Computed values

H-for-O substitution in the TiN(001)/a-ZrO2/TiN(001) stack (excess O: 5.2 nm⁻²), 1.9 Å from the terminating plane of the electrode at interface 1, local bonding 1 Ti + 2 Zr, density per area 8.6×10¹³ cm⁻² | PBEsol (remark: one site in one model; includes a wider rearrangement of the stack; only its sign was checked against measurements) | Δφ_bn (positive if EWF rises): -0.13 eV